[r2SCAN ΔSCF on r2SCAN+rVV10 geometries] α-cristobalite SiO₂(101) surface with 4.9 single silanol groups per nm², C atom (in C2HO3Ru; bonded to O and Ru; one of 2 alike) of the adsorbed product of the step O-Ru(C5H5)(CO)2* + H2O → O-Ru(OH)(CO)2* + CpH (earlier: RuCpEt(CO)2 binds at O-H and loses Et as C2H6), adsorbate coverage of 0.61 per nm² (remark: not checked against measurements; the product may have lower forms; less sure, as electrons probably drifted into a level that the hole pulls down): core-level C 1s binding-energy shift (relative to C bonded to O and Ru in gaseous RuCpEt(CO)2) = 1.36 eV, final-state (screening) part of the C 1s shift (relative to C bonded to O and Ru in gaseous RuCpEt(CO)2) = -0.23 eV